Simulation summary

| formula | space group | system | functional | remark | result |
|---|---|---|---|---|---|
| PdLa$_2$ | R$\bar{3}$m | - | DFT (PBEsol) | - | electronic DOS in a window of about ±0.4 eV centered on the Fermi energy 1.213 states/eV per atom |
| BiInCuCo (010) surface | Pmc2$_1$ | 16.4 Å thick film | vdW-DF2 | doubtful: it includes the strain energy of another functional's geometry | specific surface energy 0.07 J m⁻² |
| Pd$_2$Ca$_5$ (001) surface | C2/c | 3.8 Å thick film | r²SCAN+D3(BJ)-ATM | - | specific surface energy 0.75 J m⁻² |
| AlCr$_3$FeMgO$_8$ | R3m | neutral Cr vacancy defect, 28-atom supercell | DFT (r2SCAN) | not the ground state | mean outward relaxation of the nearest neighbours around the defect 0.161 Å; maximum change in position of a host atom 0.207 Å |
| Sc$_3$Te$_2$S$_2$ | P$\bar{1}$ | Br on the S site, sublattice concentration 1/10 | DFT (r2SCAN) | - | substitution energy E$_{sub}$ 1.35 eV |
| Ba6AgN | R-3 | neutral H interstitial, 32-atom cell | GAM | - | electronic DOS in a window of about ±0.4 eV centered on the Fermi energy 1.081 states/eV per atom |
| Ir$_7$Sc$_4$Ge$_6$ | Im$\bar{3}$m | W on the Sc site, sublattice concentration 1/8 | r²SCAN-L | - | electronic DOS in a window of about ±0.4 eV centered on the Fermi energy 0.438 states/eV per atom |
| MoWS$_3$Se | Pmc2$_1$ | free-standing 2D crystal, 1L | r²SCAN+D3(BJ) | - | computed energy band gap 1.82 eV |